[PET-MAD-S 1.6+D3(BJ) (machine-learned potential)] ordered CdSe₀.₅Te₀.₅ in R3m, biaxial ε∥ = -1%, (0001) plane (remark: without LO-TO splitting): highest-frequency Γ mode without LO–TO splitting = 177 1/cm
[PET-OMat-S+D3(BJ) (machine-learned potential)] rutile tin dioxide, biaxial ε∥ = +3.6%, (001) plane (remark: without LO-TO splitting): highest-frequency Γ mode without LO–TO splitting = 664 1/cm; vs experimental value: unstrained SnO2 (rutile, P42/mnm): highest zone-centre phonon 776 cm⁻¹ (B2g Raman)